Within DFT-PBEsol, PrIr3B2 (space group #191) is found to have a calculated density of 15.07 g cm⁻³, a signed distance to the hull of all other phases (positive above) of 16 meV per atom and a DOS at E_F of 0.42 per eV per atom.
Within DFT-r2SCAN, Al4CON2 (space group I-42m) is found to have a calculated density of 3.16 g cm⁻³, a signed distance to the hull of all other phases (positive above) of 73 meV per atom and an atomisation energy per atom of 5.80 eV atom⁻¹.
Within r2SCAN+rVV10, BaTi(AsO4)2 (space group #12) is found to have a calculated density of 4.43 g cm⁻³, a signed distance to the hull of all other phases (positive above) of -3 meV per atom and an atomisation energy per atom of 5.34 eV atom⁻¹.
Li2Cd3O4 (space group R-3m) was studied in DFT-r2SCAN, where its calculated density equals 6.71 g cm⁻³, its signed distance to the hull of all other phases (positive above) equals 0 meV per atom and its atomisation energy per atom equals 3.47 eV atom⁻¹.
NaCa7Ta32O88 (space group #149) was studied in DFT-r2SCAN, where its calculated density equals 7.55 g cm⁻³, its signed distance to the hull of all other phases (positive above) equals 11 meV per atom, its atomisation energy per atom equals 7.24 eV atom⁻¹ and its DOS at E_F equals 0.18 per eV per atom.
Within r2SCAN+rVV10, FeSb3O7 (space group #4) is found to have a calculated density of 6.23 g cm⁻³, a signed distance to the hull of all other phases (positive above) of 108 meV per atom and an atomisation energy per atom of 4.50 eV atom⁻¹.
Li2BaSiS4 (space group #121) was studied in DFT-r2SCAN, where its calculated density equals 2.90 g cm⁻³, its signed distance to the hull of all other phases (positive above) equals -10 meV per atom and its atomisation energy per atom equals 4.30 eV atom⁻¹.
Within DFT-r2SCAN, Zr5NiSb9 (space group P4/n) is found to have a calculated density of 7.71 g cm⁻³, a signed distance to the hull of all other phases (positive above) of 29 meV per atom, an atomisation energy per atom of 4.36 eV atom⁻¹ and a DOS at E_F of 0.39 per eV per atom.
Mn5Ge3 (space group #193) was studied in DFT-r2SCAN, where its calculated density equals 7.27 g cm⁻³, its signed distance to the hull of all other phases (positive above) equals -31 meV per atom, its atomisation energy per atom equals 3.66 eV atom⁻¹ and its DOS at E_F equals 0.41 per eV per atom.
Y4Te5S (space group C2/m) was studied in r2SCAN+rVV10, where its calculated density equals 5.25 g cm⁻³, its signed distance to the hull of all other phases (positive above) equals 123 meV per atom, its atomisation energy per atom equals 4.98 eV atom⁻¹ and its DOS at E_F equals 0.09 per eV per atom.
Within DFT-r2SCAN, InAl53N54 (space group #146) is found to have a calculated density of 3.37 g cm⁻³, a signed distance to the hull of all other phases (positive above) of 6 meV per atom and an atomisation energy per atom of 5.78 eV atom⁻¹.
Within DFT-r2SCAN, cadmium cyanamide (CdCN2) (space group #122) is found to have a calculated density of 3.79 g cm⁻³, a signed distance to the hull of all other phases (positive above) of 59 meV per atom and an atomisation energy per atom of 4.53 eV atom⁻¹.
zirconium germanate (ZrGeO4) (space group #216) was studied in DFT-r2SCAN, where its calculated density equals 2.47 g cm⁻³, its signed distance to the hull of all other phases (positive above) equals 238 meV per atom and its atomisation energy per atom equals 6.05 eV atom⁻¹.
Within DFT-r2SCAN, Ca7FeTa32O88 (space group #5) is found to have a calculated density of 7.60 g cm⁻³, a signed distance to the hull of all other phases (positive above) of 7 meV per atom and an atomisation energy per atom of 7.26 eV atom⁻¹.
Cd2ZnSe3 (space group Imm2) was studied in r2SCAN+rVV10, where its calculated density equals 5.56 g cm⁻³, its signed distance to the hull of all other phases (positive above) equals 8 meV per atom and its atomisation energy per atom equals 2.83 eV atom⁻¹.
Nb2Te3 (space group #12) was studied in DFT-r2SCAN, where its calculated density equals 6.96 g cm⁻³, its signed distance to the hull of all other phases (positive above) equals 28 meV per atom, its atomisation energy per atom equals 4.46 eV atom⁻¹ and its DOS at E_F equals 0.41 per eV per atom.